Calculated properties

## CsCl-type BrCs (Pm-3m, No. 221)
r²SCAN+D3(BJ) results
cell volume per atom: 39.4 A^3/atom

## ordered Ge1.5Sn1.5N4 (R-3m, No. 166), (11-20) plane strained biaxially by -2%
HSE06@PBE results
computed band gap E_g: 1.66 eV

## Cl3Ti, nanosheet
LDA results
WF: 5.26 eV

## AgTaW3 (Cm, No. 8), -1% strain applied along the [001] axis
EAM (force field) results
cell volume per atom: 16.9 A^3/atom